{"formula": "thortveitite-type indium disilicate", "xc": "HSE06+BSE", "n at 589 nm including e–h interaction": 1.885}
{"formula": "CsKBr₂", "sg": "R3̄m", "case": "at 3 GPa", "xc": "HSE06+BSE", "n at 589 nm including e–h interaction": 1.859}
{"formula": "GeSiO₄", "sg": "Cmmm", "case": "+3% shear strain between [001] and [100]", "xc": "HSE06+BSE", "n at 589 nm including e–h interaction": 1.933}
{"formula": "BeZnSe₂", "sg": "P4̄m2", "case": "+2% uniaxial strain along [001], other dimensions held", "xc": "HSE06+BSE", "n at 589 nm including e–h interaction": 2.746}